First-principles data

| Crystal | Space group | Functional | Result |
|---|---|---|---|
| C10H10ClCrNO3 | P-1 | r2SCAN+rVV10 | electron effective mass at 2° from the b axis 26 m₀ |
| Tl2PuCl6 | C2/m | r2SCAN+rVV10 | electron mass 16° off the ab-plane normal 6.2 m₀; me* along b 19 m₀ |
| Cs3SmP2S8 | P21/c | r2SCAN+rVV10 | me* along b 0.49 m₀; electron effective mass along a direction 18° from [001] 2.6 m₀; me* (18° from a*) 3.9 m₀ |
| TlCd2F5 | Cmcm | r2SCAN meta-GGA | electron effective mass along a 0.64 m₀; me* along b 0.78 m₀; electron m* (∥ c) 1.1 m₀ |
| Na5Tb4Si4O16F | I-4 | r2SCAN meta-GGA | conduction-band effective mass parallel to the ab plane 0.51 m₀; electron m* (∥ c) 0.54 m₀ |
| CuCm2(SO4)2(TeO3)2 | P-1 | r2SCAN meta-GGA | electron effective mass along a direction 15° from [11−1] 31 m₀ |
| NaNpSn2Cl8 | P-1 | r2SCAN+rVV10 | electron effective mass along a direction 22° from [110] 21 m₀ |
| C11H8Br2 | P21 | r2SCAN+rVV10 | electron effective mass along a direction 20° from [101] 2.7 m₀; electron effective mass along a direction 14° from [10−1] 3.1 m₀; me* along b 6.5 m₀ |
| RbKHgCl4 | P21/m | r2SCAN+rVV10 | me* along b 0.61 m₀; electron effective mass along a direction 7° from [001] 0.71 m₀; me* (7° from a*) 0.83 m₀ |
| Mg(BH4)2 | P42nm | r2SCAN meta-GGA | conduction-band effective mass parallel to the ab plane 0.65 m₀; electron m* (∥ c) 0.56 m₀ |
| C20H10N4O4 | Cmce | r2SCAN+rVV10 | electron m* (∥ c) 3.0 m₀; me* along b 3.7 m₀ |
| RbTlHg2Se4 | I222 | r2SCAN+rVV10 | electron effective mass along a 0.20 m₀; me* along b 0.42 m₀; electron m* (∥ c) 0.50 m₀ |